Computed values

Crystal; Space group; Case; measured; Method; Remark; Result
InSbS₃; C2/m, monoclinic; -; -; r²SCAN+D3(BJ); doubtful; DOS within ~0.2 eV of E_F 0.150 states/eV per atom
Mg₂Zn₂S₃Se; Amm2, orthorhombic; (100) in-plane biaxial strain of +2%; -; GLLB-SC; -; m_h* (harmonic average over directions) 0.600 mₑ
K₂S₂O₄ClF; Pm, monoclinic; -1% [100] uniaxial strain; -; SevenNet-l3i5 (machine-learned potential); -; cell volume per atom 21.7 A^3/atom
CrMoO6; P4/mmm; -; -; PBE; -; heat of formation -1.46 eV per atom
VSnS₄; P3̄m1, trigonal; -; -; LDA; doubtful; "DOS within ~0.2 eV of E_F 0.324 states/eV per atom; degree of spin polarisation around E_F 75.22 %"
In₄GaSb₂As₃; R3m, rhombohedral; -; -; PBE; -; calculated bandgap 0.00 eV
CaZrMoO6; P312; -; -; LAK; -; electron band mass 2.16 mₑ
Pb₄C₃Ge; P4̄m2, tetragonal; -; -; PET-OMat-S (machine-learned potential); -; "isotropic shear modulus μ (Hill approximation) 30.08 GPa; polycrystalline Young's modulus (Hill) 77.93 GPa; c11 109.9 GPa; c12 33.41 GPa; c13 49.79 GPa; c33 86.36 GPa"
baddeleyite-type TiO₂; P2₁/c, monoclinic; -; TiO2 (rutile, P42/mnm): static permittivity = 90 (microwave substrate); PBEsol; -; low-frequency dielectric constant 27.5
SiSn; Pmma; -; -; optB88-vdW; -; cell volume per atom 28.0 A^3/atom
Zn₇S₄Se₃; R3m, rhombohedral; (0001) in-plane biaxial strain of -2.4%; -; PBEsol; -; strain component in the direction normal to (0001) 1.628 %
AsSb₃; Cm, monoclinic; +1% equibiaxial strain in (100), other strain components zero; -; rVV10; doubtful; DOS within ~0.2 eV of E_F 0.066 states/eV per atom